## AlGaMgO4 in R3m, under 6 GPa pressure
DFT-PBEsol results
lowest Γ-point phonon frequency excluding acoustic modes (imaginary reported as negative): 129.4 cm⁻¹
mean clamped-ion dielectric constant: 3.467
directionally averaged long-wavelength refractive index: 1.862
optical birefringence (extraordinary minus ordinary): -0.003

## calomel (mercurous chloride)
rev-vdW-DF2 results
lowest Γ-point phonon frequency excluding acoustic modes (imaginary reported as negative): 38.03 cm⁻¹

## Co3W in Pm-3m
DFT-PBEsol results
lowest Γ-point phonon frequency excluding acoustic modes (imaginary reported as negative): 160.0 cm⁻¹

## C2NbSi in P63mc, under 5 GPa pressure
DFT-PBEsol results
lowest Γ-point phonon frequency excluding acoustic modes (imaginary reported as negative): 82.36 cm⁻¹

## LiNO2 in Imm2
MACE-MPA-0+D3(BJ) (machine-learned potential) results
lowest Γ-point phonon frequency excluding acoustic modes (imaginary reported as negative): 154.3 cm⁻¹

## rhombohedral perovskite potassium niobate
DFT (LDA) results
lowest Γ-point phonon frequency excluding acoustic modes (imaginary reported as negative): 134.1 cm⁻¹

## SiTi in Fm-3m, -1.5% biaxial strain in the (001) plane, other dimensions held
DFT (LDA) results
lowest Γ-point phonon frequency excluding acoustic modes (imaginary reported as negative): 419.5 cm⁻¹

## Pb2SSe in R-3m, +1% (11-20) biaxial strain
PET-OMAD-S (machine-learned potential) results
lowest Γ-point phonon frequency excluding acoustic modes (imaginary reported as negative): 40.76 cm⁻¹

## InGaSb2 in C222
PET-OMat-S (machine-learned potential) results
lowest Γ-point phonon frequency excluding acoustic modes (imaginary reported as negative): 17.94 cm⁻¹

## VMn2Tl in Fm-3m
MACE-MPA-0 (machine-learned potential) results
lowest Γ-point phonon frequency excluding acoustic modes (imaginary reported as negative): 139.2 cm⁻¹

## GaInSe2 in R3m, +4.5% strain applied along the [1-100] axis
PET-OMAD-S+D3(BJ) (machine-learned potential) results
lowest Γ-point phonon frequency excluding acoustic modes (imaginary reported as negative): 42.33 cm⁻¹

## GeRuSi in F-43m
SevenNet-l3i5 (machine-learned potential) results
lowest Γ-point phonon frequency excluding acoustic modes (imaginary reported as negative): 169.1 cm⁻¹

## ferroelectric lithium niobate, -3% (0001) biaxial strain
DFT (LDA) results
lowest Γ-point phonon frequency excluding acoustic modes (imaginary reported as negative): 165.4 cm⁻¹

## Cd3SSeTe in P3m1, (0001) biaxial strain, ε∥ = +3%, ε⊥ = 0
DFT-PBEsol results
lowest Γ-point phonon frequency excluding acoustic modes (imaginary reported as negative): 32.48 cm⁻¹

## CuLi2Sb in Fm-3m, with the lattice vectors of NaLi2Sb
DFT-PBEsol results
lowest Γ-point phonon frequency excluding acoustic modes (imaginary reported as negative): -62.60 cm⁻¹

## silver tantalate in Pm-3m, (001) biaxial strain, ε∥ = -3%, ε⊥ = 0
DFT-PBEsol results
lowest Γ-point phonon frequency excluding acoustic modes (imaginary reported as negative): -162.0 cm⁻¹

## zirconium germanate in Pmmn
rigid-ion Morse (force field) results
lowest Γ-point phonon frequency excluding acoustic modes (imaginary reported as negative): -181.4 cm⁻¹

## Al2AsSb in P-4m2, +2% biaxial strain in the (001) plane
MACE-MPA-0 (machine-learned potential) results
lowest Γ-point phonon frequency excluding acoustic modes (imaginary reported as negative): 81.15 cm⁻¹

## marcasite-type OsP2 in Pnnm, +1.6% uniaxial strain along [010], other dimensions held
DFT (r2SCAN) results
lowest Γ-point phonon frequency excluding acoustic modes (imaginary reported as negative): 154.5 cm⁻¹

## BiLiSe3 in R-3c
DFT-PBEsol results
lowest Γ-point phonon frequency excluding acoustic modes (imaginary reported as negative): -86.66 cm⁻¹

## zinc-blende FeN in F-43m, +2.4% biaxial strain in the (001) plane, other dimensions held
DFT-PBE results
lowest Γ-point phonon frequency excluding acoustic modes (imaginary reported as negative): 575.4 cm⁻¹

## CuN2NaTi in P-4m2
PET-MAD-S 1.6 (machine-learned potential) results
lowest Γ-point phonon frequency excluding acoustic modes (imaginary reported as negative): 87.38 cm⁻¹

## hexagonal diamond Si in P63/mmc, +1% biaxial strain in the (10-10) plane
LAK results
lowest Γ-point phonon frequency excluding acoustic modes (imaginary reported as negative): 138.6 cm⁻¹

## AlInO3 in R3c, +2.25% (0001) biaxial strain
DFT-PBEsol results
lowest Γ-point phonon frequency excluding acoustic modes (imaginary reported as negative): 137.2 cm⁻¹

## rock-salt AgBr in Fm-3m, -0.5% biaxial strain in the (111) plane
AM05 results
lowest Γ-point phonon frequency excluding acoustic modes (imaginary reported as negative): 83.48 cm⁻¹

## hcp copper, +2% strain applied along the [11-20] axis
GFN1-xTB (tight binding) results
lowest Γ-point phonon frequency excluding acoustic modes (imaginary reported as negative): 64.91 cm⁻¹

## cubic tungsten trioxide, -2% (110) biaxial strain
DFT-PBE results
remark: doubtful
lowest Γ-point phonon frequency excluding acoustic modes (imaginary reported as negative): -291.8 cm⁻¹

## B20 cobalt monogermanide
DFT-PBEsol results
lowest Γ-point phonon frequency excluding acoustic modes (imaginary reported as negative): 143.0 cm⁻¹

## wurtzite gallium phosphide, +1.5% (11-20) biaxial strain
PET-MAD-S 1.6 (machine-learned potential) results
lowest Γ-point phonon frequency excluding acoustic modes (imaginary reported as negative): 84.17 cm⁻¹

## wurtzite mercury selenide in P63mc
CHGNet 0.3.0 (machine-learned potential) results
lowest Γ-point phonon frequency excluding acoustic modes (imaginary reported as negative): 21.19 cm⁻¹

## AlInN2Ti4 in P-6m2
MACE-MPA-0 (machine-learned potential) results
lowest Γ-point phonon frequency excluding acoustic modes (imaginary reported as negative): 78.51 cm⁻¹

## GeN4SnZn2 in Pc
PET-OMat-S (machine-learned potential) results
lowest Γ-point phonon frequency excluding acoustic modes (imaginary reported as negative): 106.8 cm⁻¹